Computed values

We ran GGA-PBEsol on Ru3WNb2Ti2 (I4mm) and found that its v_L (polycrystal) is 5.847 km s⁻¹, its shear sound speed (polycrystalline) is 2.922 km s⁻¹ and its Debye temperature from elastic wave velocities is 394.6 K. We ran HSE on In3Fe2 (P-3m1) ((0001) in-plane biaxial strain of +2%) and found that its average DOS within approximately ±0.2 eV of the Fermi level is 0.267 states/eV per atom, its spin polarisation near the Fermi level is -4.13 %, its maximum site-projected spin moment is 3.059 μB, its E(ε) − E(0) is 5.392 meV/atom and its half-trace of the in-plane stress tensor (compression negative) is 2.055 GPa. When GeSb2S4 (R-3m) is calculated with revTPSS, the computed band-gap energy is 0.0 eV. We ran r²SCAN on Ni2Mo2W (I4mm) (uniaxial strain ∥ [001]: -2.4%) and found that its average DOS within approximately ±0.2 eV of the Fermi level is 0.304 states/eV per atom, its E(ε) − E(0) is 10.40 meV/atom and its uniaxial normal stress (compression negative) is -10.29 GPa.